Computed values

PET-OMat-S (machine-learned potential) run on Z-phase NbCrN, (110) facet, 8.5 Å thick film finished: surface energy γ = 1.6 J m-2
HSE12s run on Ti2TaNi2Al5 in P4/mbm, tetragonal, (100) facet, 12.9 Å thick film (remark: doubtful: it includes the strain energy of another functional's geometry) finished: surface energy γ = 1.6 J m-2
r2SCAN meta-GGA run on NaVF4 in P21/c, (001) surface, 3.7 Å film finished: surface energy γ = 0.5 J m-2
DFT-LDA run on La4Sn2O in I4/mmm, tetragonal, (100) facet, 12.1 Å thick film (remark: doubtful: it includes the strain energy of another functional's geometry) finished: surface energy γ = 1.0 J m-2
PBEsol+SOC run on Ta4Co5 in I4/mmm, tetragonal, (100) facet, 4.0 Å thick film finished: surface energy γ = 3.2 J m-2
PET-OMat-S (machine-learned potential) run on HfZrCN in I-4m2, tetragonal, (100) facet, 6.9 Å thick film finished: surface energy γ = 1.4 J m-2
PET-MAD-S 1.6 (machine-learned potential) run on Ti2As in Pnma, (001) surface, 12.2 Å film finished: surface energy γ = 2.0 J m-2
vdW-DF2 run on Ba2SrZn in P4mm, tetragonal, (110) facet, 8.5 Å thick film (remark: doubtful: it includes the strain energy of another functional's geometry) finished: surface energy γ = 0.3 J m-2
PET-OMAD-S (machine-learned potential) run on ScHfIr2 in I4/mmm, tetragonal, (100) facet, 4.4 Å thick film finished: surface energy γ = 1.8 J m-2
HISS run on tin monosulfide (SnS) in I4/m, tetragonal, (100) facet, 11.1 Å thick film (remark: doubtful: it includes the strain energy of another functional's geometry) finished: surface energy γ = 0.1 J m-2
DFT-LDA run on potassium hexafluorozirconate (K2ZrF6) in C2/c, monoclinic, (110) facet, 11.3 Å thick film (remark: doubtful: it includes the strain energy of another functional's geometry) finished: surface energy γ = 0.4 J m-2
rigid-ion Morse (force field) run on Mg2Sn2GeO8 in C2/m, monoclinic, (100) facet, 5.0 Å thick film finished: surface energy γ = 0.8 J m-2
rev-vdW-DF2 run on Au2Sb in P63/mmc, hexagonal, (11-20) facet, 10.4 Å thick film (remark: doubtful: it includes the strain energy of another functional's geometry) finished: surface energy γ = 0.9 J m-2
PBEsol+U run on beta1-potassium hexafluorouranate(IV), (10-10) facet, 11.3 Å thick film (remark: doubtful: it includes the strain energy of another functional's geometry) finished: surface energy γ = 0.3 J m-2
MACE-MPA-0+D3(BJ) (machine-learned potential) run on SrHOBr in C2/m, monoclinic, (010) facet, 10.6 Å thick film finished: surface energy γ = 0.6 J m-2
HSE06 hybrid DFT run on Mg3RhAl3Si2 in P-62m, (10-10) surface, 17.4 Å film (remark: doubtful: it includes the strain energy of another functional's geometry) finished: surface energy γ = 1.0 J m-2